Simulation summary

DFT (PBEsol) gives In-site Mg (Mg(In)) in Ni₃InSn₂ (P6/mmm) (1 in 6) an energy of substitution of 0.00 eV.
MACE-MPA-0 (machine-learned potential) predicts that Si-site Ga (Ga(Si)) (site 2 of 3) in La₂Pt₃SnSi₄ (C222) (1 in 12) has an energy of substitution of 0.21 eV.
r2SCAN meta-GGA gives Ga substituting for Ge in LuCo2Ge2 (I4/mmm) (1 in 10) an energy of substitution of 0.30 eV.
HSE06 hybrid DFT gives N-site O (O(N)) (next to 4 Nb, 1 Ti and 1 Zr) in Zr₂TiNbN₄ (P4mm) (1 in 16) an energy of substitution of -0.92 eV.
r2SCAN meta-GGA gives Ti-site Cu (Cu(Ti)) in TiS (P6₃/mmc) (1 in 18) an energy of substitution of 2.57 eV.
PET-OMat-S+D3(BJ) (machine-learned potential) gives S-site P (P(S)) in InGaSSe (C2/m) (1 in 6) an energy of substitution of 1.61 eV.
r2SCAN meta-GGA gives Si-site Co (Co(Si)) in xifengite (Fe₅Si₃) (1 in 12) (remark: doubtful: the cells may differ in a second way, such as a distortion that only some of them made, so their differences needn't come from the stated change) an energy of substitution of 0.67 eV.
optB86b-vdW predicts that P-site Te (Te(P)) (4-fold site) in MgP₂ (Cmce) (1 in 24) (remark: doubtful: it includes the strain energy of another functional's geometry) has an energy of substitution of 1.37 eV.